Relaxed structures from a DFT study of Al(CH3CH(CH2)CH3)I adsorbed on Al/Cu-terminated θ-CuAl2(101)

They can include metastable forms and reference structures, such as a clean host or a free molecule. Learned potentials proposed many of the starting structures, and made any amorphous part.

A slab (Al49C4Cu24H9I), relaxed in rev-vdW-DF2 with the first 30 atoms held:
87
Lattice="12.0884 0 0 -3.0221 11.6434 0 0 0 25" pbc="T T F"
Al 3.979 2.763 6
Al 10.023 2.763 6
Al 0.957 6.644 6
Al 7.001 6.644 6
Al -2.065 10.525 6
Al 3.979 10.525 6
Cu 0 1.254 6.348
Cu 6.044 1.254 6.348
Cu 3.022 5.135 6.348
Cu 9.066 5.135 6.348
Cu 0 9.016 6.348
Cu 6.044 9.016 6.348
Al 0.957 3.626 6.696
Al 7.001 3.626 6.696
Al 3.979 7.507 6.696
Al 10.023 7.507 6.696
Al 0.957 11.388 6.696
Al 7.001 11.388 6.696
Al 2.065 1.235 7.896
Al 8.11 1.235 7.896
Al -0.957 5.116 7.896
Al 5.088 5.116 7.896
Al 2.065 8.997 7.896
Al 8.11 8.997 7.896
Cu 3.022 3.607 8.244
Cu 9.066 3.607 8.244
Cu 0 7.488 8.244
Cu 6.044 7.488 8.244
Cu 3.022 11.369 8.244
Cu 9.066 11.369 8.244
Al 5.068 2.08 8.585
Al 11.119 2.084 8.59
Al 2.041 5.949 8.594
Al 8.082 5.955 8.577
Al -0.984 9.846 8.584
Al 5.082 9.854 8.601
Al 7.017 3.552 9.737
Al 10.029 7.444 9.737
Al 3.966 7.46 9.722
Al 0.969 3.567 9.768
Al 0.969 11.33 9.751
Al 7.024 11.351 9.76
Cu 3.011 2.043 10.145
Cu 3.005 9.808 10.136
Cu 9.056 2.039 10.153
Cu -0.006 5.926 10.153
Cu 6.016 5.932 10.166
Cu 9.036 9.808 10.151
Al 0.957 0.498 10.518
Al 7.013 0.489 10.504
Al 10.067 4.349 10.5
Al 3.969 4.388 10.531
Al 0.979 8.248 10.503
Al 6.999 8.255 10.471
Al 8.088 5.849 11.561
Al -0.979 9.766 11.583
Al 5.041 1.984 11.652
Al 11.097 1.999 11.652
Al 2.051 5.891 11.685
Al 5.006 9.737 11.679
Cu 3.047 0.422 12.029
Cu 9.084 0.42 12.038
Cu 6.064 4.289 11.988
Cu 3.026 8.19 12.022
Cu 9.116 8.171 12.008
Cu 0.042 4.312 12.052
Al 1.681 2.521 12.347
Al 7.696 2.503 12.346
Al -1.35 6.374 12.341
Al 4.802 6.557 12.333
Al 7.647 10.225 12.31
Al 1.675 10.283 12.345
Al 8.408 8.373 14.258
H -1.981 10.876 14.476
H -0.545 8.701 14.574
I 6.206 6.939 14.873
C -1.858 10.963 15.571
C -0.447 8.873 15.66
H -0.98 11.604 15.743
H 0.466 9.469 15.817
H -2.746 11.483 15.965
H -0.299 7.891 16.138
C 9.141 8.724 16.068
C -1.682 9.585 16.214
H 9.287 7.738 16.547
H 8.299 9.194 16.612
H -1.511 9.746 17.296

A slab (Al49C4Cu24H9I), relaxed in rev-vdW-DF2 with the first 30 atoms held:
87
Lattice="12.0884 0 0 -3.0221 11.6434 0 0 0 25" pbc="T T F"
Al 3.979 2.763 6
Al 10.023 2.763 6
Al 0.957 6.644 6
Al 7.001 6.644 6
Al -2.065 10.525 6
Al 3.979 10.525 6
Cu 0 1.254 6.348
Cu 6.044 1.254 6.348
Cu 3.022 5.135 6.348
Cu 9.066 5.135 6.348
Cu 0 9.016 6.348
Cu 6.044 9.016 6.348
Al 0.957 3.626 6.696
Al 7.001 3.626 6.696
Al 3.979 7.507 6.696
Al 10.023 7.507 6.696
Al 0.957 11.388 6.696
Al 7.001 11.388 6.696
Al 2.065 1.235 7.896
Al 8.11 1.235 7.896
Al -0.957 5.116 7.896
Al 5.088 5.116 7.896
Al 2.065 8.997 7.896
Al 8.11 8.997 7.896
Cu 3.022 3.607 8.244
Cu 9.066 3.607 8.244
Cu 0 7.488 8.244
Cu 6.044 7.488 8.244
Cu 3.022 11.369 8.244
Cu 9.066 11.369 8.244
Al 5.064 2.071 8.59
Al 11.104 2.072 8.579
Al 2.042 5.967 8.584
Al 8.102 5.972 8.603
Al -0.969 9.847 8.59
Al 5.068 9.842 8.587
Al 0.964 3.563 9.728
Al 6.99 3.572 9.732
Al 7.013 11.317 9.742
Al 3.993 7.446 9.756
Al 10.046 7.471 9.759
Al 0.969 11.331 9.765
Cu -0.027 5.929 10.145
Cu 6.026 5.925 10.14
Cu 3.011 9.804 10.146
Cu 3.018 2.045 10.151
Cu 9.04 2.049 10.164
Cu 9.055 9.804 10.153
Al 0.996 0.475 10.503
Al 6.994 0.506 10.527
Al 3.999 4.368 10.505
Al 10.016 4.375 10.468
Al 0.959 8.257 10.521
Al 7.013 8.252 10.504
Al 11.106 1.968 11.576
Al 2.037 5.88 11.601
Al -0.989 9.765 11.648
Al 5.074 2.007 11.679
Al 8.03 5.859 11.679
Al 5.042 9.751 11.651
Cu 3.061 0.434 12.049
Cu 9.083 0.416 12
Cu 0.039 4.286 11.984
Cu 6.053 4.304 12.027
Cu 3.05 8.184 12.031
Cu 9.085 8.185 12.036
Al 1.686 2.516 12.336
Al -1.416 6.343 12.307
Al 1.683 10.29 12.342
Al 7.696 10.272 12.344
Al 7.818 2.652 12.357
Al 4.689 6.39 12.355
Al -0.645 4.493 14.244
H 2.129 5.503 14.562
H 0.395 7.326 14.652
I 9.265 3.163 14.966
H 1.989 7.907 15.18
C 1.17 7.214 15.432
C 1.67 5.772 15.538
C 0.508 4.803 15.817
H 0.894 3.808 16.109
H 3.614 6.333 16.366
H 0.725 7.541 16.387
H 3.168 4.632 16.647
C 2.774 5.658 16.594
H -0.094 5.159 16.673
H 2.385 5.923 17.59

A slab (Al49C4Cu24H9I), relaxed in rev-vdW-DF2 with the first 30 atoms held:
87
Lattice="12.0884 0 0 -3.0221 11.6434 0 0 0 25" pbc="T T F"
Al 3.979 2.763 6
Al 10.023 2.763 6
Al 0.957 6.644 6
Al 7.001 6.644 6
Al -2.065 10.525 6
Al 3.979 10.525 6
Cu 0 1.254 6.348
Cu 6.044 1.254 6.348
Cu 3.022 5.135 6.348
Cu 9.066 5.135 6.348
Cu 0 9.016 6.348
Cu 6.044 9.016 6.348
Al 0.957 3.626 6.696
Al 7.001 3.626 6.696
Al 3.979 7.507 6.696
Al 10.023 7.507 6.696
Al 0.957 11.388 6.696
Al 7.001 11.388 6.696
Al 2.065 1.235 7.896
Al 8.11 1.235 7.896
Al -0.957 5.116 7.896
Al 5.088 5.116 7.896
Al 2.065 8.997 7.896
Al 8.11 8.997 7.896
Cu 3.022 3.607 8.244
Cu 9.066 3.607 8.244
Cu 0 7.488 8.244
Cu 6.044 7.488 8.244
Cu 3.022 11.369 8.244
Cu 9.066 11.369 8.244
Al 5.075 2.084 8.59
Al 11.112 2.08 8.585
Al 8.085 5.949 8.594
Al 2.038 5.955 8.577
Al 5.06 9.846 8.584
Al -0.963 9.854 8.601
Al 0.972 3.552 9.737
Al 3.984 7.444 9.737
Al 10.01 7.46 9.723
Al 7.013 3.567 9.768
Al 7.013 11.33 9.751
Al 0.979 11.352 9.759
Cu 9.055 2.043 10.145
Cu 9.049 9.808 10.136
Cu 3.011 2.039 10.153
Cu -0.028 5.932 10.166
Cu 6.038 5.926 10.153
Cu 2.992 9.808 10.151
Al 0.969 0.489 10.503
Al 7.001 0.498 10.518
Al 4.022 4.35 10.5
Al 10.013 4.388 10.531
Al 7.024 8.248 10.504
Al 0.955 8.255 10.47
Al 2.044 5.85 11.561
Al 5.065 9.766 11.584
Al 5.053 2 11.652
Al 11.085 1.984 11.652
Al 8.095 5.891 11.685
Al -1.038 9.737 11.679
Cu 3.039 0.42 12.038
Cu 9.092 0.422 12.029
Cu 0.02 4.289 11.988
Cu 3.071 8.172 12.009
Cu 9.07 8.19 12.022
Cu 6.085 4.312 12.052
Al 1.651 2.503 12.346
Al 7.726 2.522 12.347
Al 4.695 6.375 12.342
Al -1.243 6.556 12.334
Al 1.602 10.226 12.308
Al 7.72 10.284 12.345
Al 2.359 8.381 14.257
H 4.02 10.908 14.466
H 5.487 8.754 14.577
I 0.163 6.938 14.874
C 4.136 11.002 15.562
H 8.022 0.018 15.735
C 5.584 8.938 15.661
H 6.484 9.554 15.811
H 3.237 11.507 15.949
H 5.751 7.964 16.147
C 3.086 8.746 16.067
C 4.336 9.631 16.211
H 3.249 7.765 16.55
H 2.235 9.203 16.608
H 4.503 9.8 17.293

A slab (Al49C4Cu24H9I), relaxed in rev-vdW-DF2 with the first 30 atoms held:
87
Lattice="12.0884 0 0 -3.0221 11.6434 0 0 0 25" pbc="T T F"
Al 3.979 2.763 6
Al 10.023 2.763 6
Al 0.957 6.644 6
Al 7.001 6.644 6
Al -2.065 10.525 6
Al 3.979 10.525 6
Cu 0 1.254 6.348
Cu 6.044 1.254 6.348
Cu 3.022 5.135 6.348
Cu 9.066 5.135 6.348
Cu 0 9.016 6.348
Cu 6.044 9.016 6.348
Al 0.957 3.626 6.696
Al 7.001 3.626 6.696
Al 3.979 7.507 6.696
Al 10.023 7.507 6.696
Al 0.957 11.388 6.696
Al 7.001 11.388 6.696
Al 2.065 1.235 7.896
Al 8.11 1.235 7.896
Al -0.957 5.116 7.896
Al 5.088 5.116 7.896
Al 2.065 8.997 7.896
Al 8.11 8.997 7.896
Cu 3.022 3.607 8.244
Cu 9.066 3.607 8.244
Cu 0 7.488 8.244
Cu 6.044 7.488 8.244
Cu 3.022 11.369 8.244
Cu 9.066 11.369 8.244
Al 5.082 2.092 8.601
Al 11.105 2.084 8.584
Al 2.046 5.962 8.585
Al 8.097 5.965 8.59
Al -0.981 9.83 8.594
Al 5.059 9.836 8.576
Al 3.995 7.433 9.737
Al 0.944 11.341 9.723
Al 7.007 11.324 9.734
Al 0.969 3.568 9.75
Al 7.025 3.589 9.762
Al 10.035 7.448 9.768
Cu 3.006 2.045 10.136
Cu -0.011 5.925 10.145
Cu 9.036 2.046 10.15
Cu 6.034 5.92 10.153
Cu 2.994 9.813 10.166
Cu 9.061 9.807 10.153
Al 0.98 0.485 10.503
Al 6.999 0.493 10.47
Al 3.992 4.37 10.504
Al 10.023 4.379 10.517
Al 7.045 8.229 10.5
Al 0.948 8.269 10.531
Al 11.11 2.004 11.582
Al 5.066 9.73 11.56
Al 5.007 1.974 11.68
Al 2.019 5.865 11.652
Al 8.076 5.88 11.652
Al -0.97 9.772 11.685
Cu 3.026 0.428 12.022
Cu 9.117 0.408 12.003
Cu 0.026 4.303 12.029
Cu 6.063 4.3 12.039
Cu 3.043 8.17 11.988
Cu 9.108 8.192 12.052
Al 1.676 2.521 12.345
Al 7.649 2.46 12.315
Al -1.341 6.401 12.348
Al 4.674 6.383 12.346
Al 7.715 10.253 12.339
Al 1.783 10.439 12.335
Al 8.424 0.598 14.255
H 11.568 0.903 14.546
H 10.142 3.086 14.494
I 3.189 10.825 14.874
C 11.677 1.055 15.634
C 10.279 3.156 15.589
H 0.506 1.642 15.793
H -0.924 3.788 15.759
H 9.401 3.678 16.001
H 11.82 0.064 16.094
C 9.177 0.919 16.063
C 10.452 1.768 16.21
H 6.298 11.569 16.527
H 8.345 1.389 16.622
H 10.634 1.911 17.293

A slab (Al49C4Cu24H9I), relaxed in rev-vdW-DF2 with the first 30 atoms held:
87
Lattice="12.0884 0 0 -3.0221 11.6434 0 0 0 25" pbc="T T F"
Al 3.979 2.763 6
Al 10.023 2.763 6
Al 0.957 6.644 6
Al 7.001 6.644 6
Al -2.065 10.525 6
Al 3.979 10.525 6
Cu 0 1.254 6.348
Cu 6.044 1.254 6.348
Cu 3.022 5.135 6.348
Cu 9.066 5.135 6.348
Cu 0 9.016 6.348
Cu 6.044 9.016 6.348
Al 0.957 3.626 6.696
Al 7.001 3.626 6.696
Al 3.979 7.507 6.696
Al 10.023 7.507 6.696
Al 0.957 11.388 6.696
Al 7.001 11.388 6.696
Al 2.065 1.235 7.896
Al 8.11 1.235 7.896
Al -0.957 5.116 7.896
Al 5.088 5.116 7.896
Al 2.065 8.997 7.896
Al 8.11 8.997 7.896
Cu 3.022 3.607 8.244
Cu 9.066 3.607 8.244
Cu 0 7.488 8.244
Cu 6.044 7.488 8.244
Cu 3.022 11.369 8.244
Cu 9.066 11.369 8.244
Al 5.08 2.091 8.603
Al 11.108 2.085 8.585
Al 2.046 5.961 8.587
Al 8.098 5.966 8.59
Al -0.98 9.833 8.59
Al 5.059 9.834 8.578
Al 3.991 7.435 9.742
Al 0.946 11.335 9.731
Al 7.008 11.325 9.727
Al 0.97 3.565 9.757
Al 7.024 3.589 9.76
Al 10.035 7.449 9.765
Cu 3.004 2.044 10.14
Cu 9.039 2.048 10.146
Cu -0.012 5.923 10.146
Cu 6.033 5.922 10.153
Cu 2.995 9.811 10.165
Cu 9.062 9.807 10.15
Al 0.976 0.487 10.505
Al 6.993 0.494 10.468
Al 3.991 4.37 10.504
Al 10.025 4.376 10.521
Al 7.04 8.237 10.503
Al 0.949 8.268 10.527
Al 11.102 1.998 11.601
Al 8.077 5.884 11.648
Al 5.062 9.73 11.575
Al 5.007 1.977 11.679
Al 2.02 5.869 11.651
Al -0.971 9.769 11.679
Cu 3.03 0.423 12.026
Cu 9.104 0.403 11.983
Cu 0.027 4.302 12.032
Cu 6.064 4.302 12.036
Cu 3.039 8.177 11.999
Cu 9.105 8.196 12.049
Al 7.649 2.46 12.31
Al -1.34 6.407 12.343
Al 4.675 6.39 12.344
Al 7.731 10.278 12.335
Al 1.666 2.508 12.355
Al 1.772 10.414 12.354
Al 8.415 0.597 14.24
H 11.196 1.592 14.571
H 9.466 3.418 14.675
I 3.21 10.915 14.961
H -1.028 3.99 15.211
C 10.735 1.854 15.549
C 10.24 3.297 15.455
C 9.571 0.884 15.816
H 6.931 11.527 16.095
H 0.587 2.406 16.389
H 9.794 3.615 16.412
H 0.143 0.7 16.646
C -0.252 1.726 16.606
H 8.97 1.232 16.677
H 11.444 1.978 17.605
